DFT results

Pd$_{4}$Y$_{3}$Zn$_{7}$ [#12] by DFT (r2SCAN) -> formation energy -0.63 eV per atom